First-principles data

| crystal | space group | method | formation energy [eV/atom] |
|---|---|---|---|
| Ca1 Ni1 Sn3 | I4mm | HSE06 | -0.37 |
| Al2 As2 Ga1 P1 | Imm2 | TM | -0.40 |